formula  space group  case  functional  defect formation enthalpy ΔH_f [eV]
PdRh4Sr2Sb3  #115  neutral missing strontium atom (v_Sr), 30-atom supercell, referenced to the pure elements  PET-OMAD-S (machine-learned potential)  3.41